Simulation summary

Q: What does DFT (PBEsol) give for a thin (001)-oriented layer of La5RuTe4 (about 10 Å thick (on the ordered crystal's own axes), with Ir for the outermost Ru)?
A: The work function Φ is 3.22 eV.

Task: estimate the SOGGA result for a (0001)-oriented surface of hexagonal Mg3YCu3 in P63/m, no. 176 (6.5 Å film).
Answer: work function Φ 3.67 eV

Q: What does r2SCAN meta-GGA give for a (001) film of BaY3Ru (about 13 Å thick (on the ordered crystal's own axes), with Ca for the outermost Ba)?
A: The work function Φ is 2.98 eV.

Q: What does optB88-vdW give for substitutional Cl on the S site (ClS) (site 2 of 5) in a sheet of ZrSn4S10 (1 in 20) (remark: doubtful)?
A: The work function Φ is 5.73 eV.

Q: What does r2SCAN+rVV10 give for a (11-20)-oriented surface of trigonal Ni3AuInBi in P3m1, no. 156 (4.4 Å film)?
A: The work function Φ is 4.44 eV.

Q: What does DFT (PBEsol) give for a thin (0001)-oriented layer of Ir2In3 (about 11 Å thick)?
A: The work function Φ is 4.45 eV.

Task: estimate the rVV10 result for a (10-10)-oriented surface of hexagonal ZrCoZn in P-62m, no. 189 (5.9 Å film).
Answer: work function Φ 4.00 eV

Task: estimate the r2SCAN meta-GGA result for a (110)-oriented surface of tetragonal Hf3Au5 in P4/mmm, no. 123 (12.4 Å film).
Answer: work function Φ 4.47 eV

Task: estimate the DFT-LDA result for a thin (001)-oriented layer of Au5Cu4 (about 7 Å thick).
Answer: work function Φ 4.81 eV

Task: estimate the HISS result for a (010)-oriented surface of monoclinic Sr2PdAg in P21/m, no. 11 (4.6 Å film).
Answer: work function Φ 2.78 eV

Q: What does HSE06 hybrid DFT give for the (101) surface of V3Cr2Ru in P4/mmm (8.3 Å film)?
A: The work function Φ is 3.84 eV.

Q: What does r2SCAN meta-GGA give for the (311) surface of Pd3Ag in Pm-3m (10.6 Å film)?
A: The work function Φ is 4.77 eV.

Task: estimate the HSE06 hybrid DFT result for a (110)-oriented surface of monoclinic Pd2In in C2/m, no. 12 (14.7 Å film).
Answer: work function Φ 4.28 eV

Task: estimate the HSE06 hybrid DFT result for the (100) surface of YPd5Al2 in I4/mmm (4.1 Å film).
Answer: work function Φ 4.10 eV

Q: What does DFT (PBEsol) give for a (110)-oriented surface of orthorhombic Y2CuO4 in Cmce, no. 64 (7.4 Å film)?
A: The work function Φ is 4.49 eV.

Q: What does DFT-LDA give for a (10-10)-oriented surface of rhombohedral HCoO2 in R-3m, no. 166 (6.6 Å film)?
A: The work function Φ is 5.33 eV.

Q: What does r2SCAN meta-GGA give for a (001)-oriented surface of tetragonal CrAl2 in I41/amd, no. 141 (11.5 Å film)?
A: The work function Φ is 4.61 eV.

Task: estimate the r2SCAN meta-GGA result for the (110) surface of AuSn4 in I41/a (8.8 Å film).
Answer: work function Φ 4.11 eV

Q: What does HSE06 hybrid DFT give for a thin (10-11)-oriented layer of Ni2AuIn4 (about 7 Å thick (on the ordered crystal's own axes), with Ag for the outermost In)?
A: The work function Φ is 4.08 eV.

Q: What does r2SCAN meta-GGA give for the (110) surface of Y4RuPt3 in P4/mmm (7.3 Å film)?
A: The work function Φ is 3.48 eV.

Task: estimate the DFT (PBEsol) result for a thin (001)-oriented layer of GdP (gadolinium phosphide) (about 8 Å thick, with Y for the outermost Gd).
Answer: work function Φ 3.90 eV

Task: estimate the r2SCAN meta-GGA result for the (001) surface of Ir2Rh in Immm (8.1 Å film).
Answer: work function Φ 4.79 eV

Task: estimate the DFT (PBEsol) result for a (11-20)-oriented surface of rhombohedral NaCd4As3 in R-3m, no. 166 (6.7 Å film).
Answer: work function Φ 4.57 eV

Q: What does HSE06 hybrid DFT give for a (010)-oriented surface of monoclinic Ca3Pt4Si2 in C2/m, no. 12 (6.4 Å film)?
A: The work function Φ is 3.19 eV.